Computed values

Crystal & Symmetry & Method & Remark & ΔE$_{mix}$ vs. Pmm2 ZnMg$_3$SeTe$_3$ and Pmm2 ZnMg$_3$SeS$_3$ [meV per atom] \\
\hline
ordered Zn$_{0.25}$Mg$_{0.75}$Se$_{0.25}$Te$_{0.25}$S$_{0.5}$ & Pmm2, no. 25 & LDA & doubtful: it includes the strain energy of another functional's geometry & 35.61 \\